Calculations on Sn2CaPbO6 (P4/mmm) with DFT-PBEsol (remark: doubtful) yield a hole mass (harmonic mean over directions) of 1.492 m_e.

Calculations on Mg3FeSi2O8 (Pmc21) with PBE+U yield a formation energy of -3.00 eV/atom.

Calculations on WTeMoO9 (P3m1) (shear strain of +4.5% between the [0001] and [1-100] directions) with DFT-PBE (remark: doubtful) yield a hole mass (harmonic mean over directions) of 1.709 m_e.

Calculations on Pt2Si3 (P6_3/mmc) (+0.8% isotropic strain within the (0001) plane) with DFT-PBE yield a density of states within about 0.2 eV of the Fermi level of 0.312 states/eV per atom, an energy relative to the unstrained cell of 2.021 meV/atom and a mean in-plane stress, positive in tension of 2.462 GPa.